Computed values

Formula	Space group	Case	Method	Remark	E_seg at the site nearest the fault plane, negative for binding [eV]	Segregation energy at the lowest-energy site near the fault (negative = bound) [eV]	Δγ per 1% of sites (dilute random solution estimate) [mJ/m²]
HfN	Fm-3m, no. 225	Mg substituting for Hf at the cation-centred (111) coherent twin boundary	r2SCAN meta-GGA	not checked against measurements	1.191	-0.035	18.2